MS-B86bl gives Fe5Pt4 [I4/mmm] a density of states within about 0.4 eV of the Fermi energy of 0.812 states/eV per atom, a DOS spin polarization near EF of -47.61 % and a largest atomic spin magnetic moment of 2.982 Bohr magnetons. r2SCAN+SOC gives an Au substitutional on Pt (Au_Pt) in L12 Pt3Sn (8.33% Au) a density of states within about 0.4 eV of the Fermi energy of 0.294 states/eV per atom. PET-OMat-S+D3(BJ) (machine-learned potential) predicts that a sheet of SnSSe [P2/m] (1 layer) has an energy of cleavage of 0.33 J m-2. GGA-PBEsol predicts that a Se substitutional on O (Se_O) in a sheet of LaOAt (1 in 8) has a CBM depth below vacuum of 3.10 eV. r²SCAN predicts that a neutral Ag-on-Mn antisite defect (Ag_Mn) in MgAg2MnO4 [P2/m] (32-atom cell) has an average outward displacement of the defect's nearest neighbors of 0.172 Å and a maximum change in position of a host atom of 0.207 Å. GGA-PBEsol predicts that the (110) surface of SrSn2Te3 [Pmc21] (4.0 Å film) has a surface energy per unit area of 0.29 J m-2. HSE gives Ni2C [I4/mcm] (remark: doubtful) a calculated VBM–CBM gap of 0.00 eV. PET-OMAD-S+D3(BJ) (machine-learned potential) gives ordered MoS0.6Se1.4 [Cm] (remark: without LO-TO splitting) a highest phonon wavenumber at q = 0 (without LO–TO splitting) of 425 cm^-1.